Calculated properties

| compound | symmetry | theory | result |
|---|---|---|---|
| caesium aluminate | #227 | DFT-LDA | modulus of rigidity (Hill average) 48.29 GPa; isotropic Young's modulus in the Voigt–Reuss–Hill (VRH) scheme 125.7 GPa; second-order elastic constant C$_{11}$ 133.1 GPa; second-order elastic constant C$_{12}$ 92.05 GPa; second-order elastic constant C$_{44}$ 84.61 GPa |
| PtHfSi | #62 | SevenNet-l3i5 (machine-learned potential) | modulus of rigidity (Hill average) 55.76 GPa; isotropic Young's modulus in the Voigt–Reuss–Hill (VRH) scheme 152.3 GPa |